Simulation summary

According to HSE06, an iron interstitial in Si (charge 0, spin 1, about Td symmetry, nucleus: Si with 4 Si at 2.36 Å, 6.09 Å from the atom with the most spin, mean of 24 alike) (remark: the isotropic part lacks core polarization) has an isotropic hyperfine constant a(²⁹Si) of 1.06 MHz and a ²⁹Si dipolar hyperfine coupling T (A∥ = a_iso + 2T) of -0.17 MHz.